DFT results

monoclinic ZnSnAsP (space group Cc), n-type carriers / r2SCAN+SOC (remark: The undoped crystal's own electrons and holes change the coefficient by 10 μV/K or more up to 10¹⁸ per cm³ at 900 K, and the second set's often at heavier doping and lower temperature too. Those values hang on the gap, and on giving electrons and holes the same relaxation time. r2SCAN usually makes a gap too narrow. HSE06 gives these bands a gap of 1.14 eV) / (PF/τ)_max (300 K, abs(S) ≥ 100 μV/K) 0.94 ×10¹⁰ W/(m K² s)
SnSO4 (space group P-1) / r2SCAN+rVV10 / max. phonon frequency 1251 cm^-1 / highest longitudinal-optic mode frequency at the Brillouin zone centre 1249 cm^-1 / phonon band centre 452 cm^-1 / Debye temperature θ_D from the average phonon frequency 868 K / maximum phonon gap 347 cm^-1 / zero-point energy correction 84.1 meV per atom
monoclinic Ba(OH)2 (space group P21/c), n-type carriers / HSE06+SOC / Seebeck coefficient S at T = 300 K and doping concentration 1e+18 cm⁻³ -383 uV/K / Seebeck coefficient S at T = 300 K and doping concentration 1e+19 cm⁻³ -194 uV/K / Seebeck coefficient S at T = 300 K and doping concentration 1e+20 cm⁻³ -59 uV/K
WMo3Te2Se6 (space group P3m1) / r2SCAN+rVV10 and r2SCAN (remark: signs depend on the cell's orientation) / e15 coefficient 0.00 C m⁻² / e22 coefficient 0.09 C m⁻² / e31 coefficient 0.00 C m⁻² / e33 coefficient -0.01 C m⁻²
orthorhombic BaAu2GeS4 (space group I222) / r2SCAN and r2SCAN+rVV10 (remark: signs depend on the cell's orientation) / linear EO (Pockels) coefficient r41 -5.68 pm/V / linear EO (Pockels) coefficient r52 -2.31 pm/V / linear EO (Pockels) coefficient r63 -1.61 pm/V
trigonal TiP2O6F2 (space group P-3) / r2SCAN+rVV10 / square root of the per-axis mean-square displacement (MSD) of Ti at 0 K 0.042 angstrom / square root of the per-axis mean-square displacement (MSD) of P at 0 K 0.042 angstrom / square root of the per-axis mean-square displacement (MSD) of O at 0 K 0.061 angstrom / square root of the per-axis mean-square displacement (MSD) of F at 0 K 0.066 angstrom
Mg2Al2Se3S2 (space group P-3m1) / r2SCAN+rVV10 / max. phonon frequency 578 cm^-1 / highest longitudinal-optic mode frequency at the Brillouin zone centre 578 cm^-1 / phonon band centre 223 cm^-1 / Debye temperature θ_D from the average phonon frequency 428 K / maximum phonon gap 126 cm^-1 / zero-point energy correction 41.5 meV per atom
rhombohedral GaRhO3 (space group R-3) / DFT-r2SCAN / square root of the per-axis mean-square displacement (MSD) of Ga at 0 K 0.036 angstrom / square root of the per-axis mean-square displacement (MSD) of Rh at 0 K 0.028 angstrom / square root of the per-axis mean-square displacement (MSD) of O at 0 K 0.050 angstrom
orthorhombic GaSeF (space group Pnnm) / r2SCAN and r2SCAN+rVV10 / largest ω_LO among the polar modes 640 cm^-1
UOBr3 (space group P42/mnm) / r2SCAN+rVV10 / volume 29.7 Å³/atom
rhombohedral AcSI (space group R-3m) / r2SCAN+rVV10 (remark: without LO-TO splitting) / highest optical phonon frequency at Γ 247 cm^-1
orthorhombic Sr3SnSe4 (space group Pmm2) / r2SCAN+rVV10 / max. phonon frequency 200 cm^-1 / highest longitudinal-optic mode frequency at the Brillouin zone centre 200 cm^-1 / phonon band centre 112 cm^-1 / Debye temperature θ_D from the average phonon frequency 216 K / maximum phonon gap 0 cm^-1 / zero-point energy correction 20.9 meV per atom